First-principles data

Within r2SCAN, Ba₄SrAl₅Sn [P-6m2] is found to have a σ_abs/V for a small spherical nanoparticle in water at λ = 400–700 nm of 16 μm²/μm³ and a σ_abs/V for a small spherical nanoparticle in water at λ = 700–1350 nm of 4.7 μm²/μm³.

Ba₂PdZn₆ [P-3m1] was studied in r2SCAN, where its σ_abs/V for a small spherical nanoparticle in water at λ = 400–700 nm equals 26 μm²/μm³ and its σ_abs/V for a small spherical nanoparticle in water at λ = 700–1350 nm equals 5.0 μm²/μm³.

Within r2SCAN, CsCl-type SmTl is found to have a σ_abs/V for a small spherical nanoparticle in water at λ = 400–700 nm of 16 μm²/μm³ and a σ_abs/V for a small spherical nanoparticle in water at λ = 700–1350 nm of 3.7 μm²/μm³.

Mg₈Pd₂In [C2/m] was studied in r2SCAN, where its σ_abs/V for a small spherical nanoparticle in water at λ = 400–700 nm equals 12 μm²/μm³ and its σ_abs/V for a small spherical nanoparticle in water at λ = 700–1350 nm equals 3.0 μm²/μm³.